Calculated properties

## HfTiS4 (space group P2/m), sheet, 2 layers
LDA results
IP: 6.19 eV

## TaNb3Ru4 (space group Cmmm), (010) surface, 6.0 Å film
PET-MAD-S 1.6 (machine-learned potential) results
E_surf: 3.17 J m-2